rev-vdW-DF2 run on Ga₂Mg₂S₃Te₂ (P3̄m1, trigonal) finished: mean electron effective mass = 0.29 electron masses
r²SCAN run on lithium magnesium antimonide LiMgSb (P6₃mc, hexagonal) (remark: doubtful) finished: mean electron effective mass = 0.42 electron masses
LDA run on ordered Mg₀.₅Cd₀.₅Se₀.₅S₀.₅ (I4₁md, tetragonal) (remark: doubtful) finished: mean electron effective mass = 0.25 electron masses
mBEEF run on lithium yttrium phosphide Li₃YP₂ (P3̄m1, trigonal) finished: mean electron effective mass = 0.34 electron masses
HSE run on Sr3Mg2Cu2As4 (P-3m1) finished: mean electron effective mass = 0.36 electron masses
r²SCAN run on AgLaF4 (P4/mmm) finished: mean electron effective mass = 0.57 electron masses
SG4 run on sodium copper carbide NaCuC₂ (P4/mmm, tetragonal) finished: mean electron effective mass = 0.34 electron masses
LAK run on Al6P5As (Pmm2) finished: mean electron effective mass = 0.34 electron masses
r²SCAN run on Cs2TlTaSe4 (I-42m) finished: mean electron effective mass = 1.01 electron masses
HSE run on beryllium silver tin telluride BeAg₂SnTe₄ (I4̄, tetragonal) (remark: doubtful) finished: mean electron effective mass = 0.25 electron masses
r²SCAN run on ordered MgSiP₀.₅Sb₁.₅ (C2, monoclinic) finished: mean electron effective mass = 0.30 electron masses
optB88-vdW run on ordered Ge₀.₁₂₅Si₀.₈₇₅C (P4̄m2, tetragonal) (remark: doubtful) finished: mean electron effective mass = 0.34 electron masses
LDA (VWN) run on V-Ir-Pb compound VIrPb (F4̄3m, cubic) finished: mean electron effective mass = 0.38 electron masses
mTASK run on rubidium thallium barium chloride RbTlBa₂Cl₆ (R3, rhombohedral) finished: mean electron effective mass = 1.88 electron masses
LDA run on ordered SiS₀.₅Te₁.₅ (Cm, monoclinic) (remark: doubtful: the gap is so narrow that the bands may be inverted) finished: mean electron effective mass = 0.39 electron masses
LDA run on ordered Sc₀.₈In₀.₂N (I4/m, tetragonal) finished: mean electron effective mass = 0.53 electron masses
GGA-PBEsol run on Cd₅Mg₂Se₂Te₅ (R3m, rhombohedral) finished: mean electron effective mass = 0.08 electron masses
r²SCAN run on Ag2CuAsO4 (P1) finished: mean electron effective mass = 1.11 electron masses
LDA run on LuMgNO (P4/mmm, tetragonal) finished: mean electron effective mass = 0.14 electron masses
LDA run on Ba₄N₂FI (R3̄m, rhombohedral) finished: mean electron effective mass = 0.59 electron masses
HSE run on lithium yttrium sulfide LiYS₂ (P3m1, trigonal) finished: mean electron effective mass = 0.88 electron masses
AM05 run on HfIn₂Br₂I₄ (C2/m, monoclinic) (remark: doubtful) finished: mean electron effective mass = 1.09 electron masses
mBEEF run on Y₂LaO₄I (P4/mmm, tetragonal) finished: mean electron effective mass = 0.81 electron masses
LDA run on scandium vanadium oxide ScVO₄ (Cmcm, orthorhombic) finished: mean electron effective mass = 1.04 electron masses